Within LDA, a neutral Nb-on-Co antisite in C15 NbCo2 in Fd-3m (24-atom cell) (remark: doubtful) is found to have a cell spin magnetic moment of 0.015 μB.

The (110) facet of Cu4OSe in P-43m, no. 215 (13.2 Å slab) was studied in PBEsol+D3, where its ionization potential equals 4.96 eV.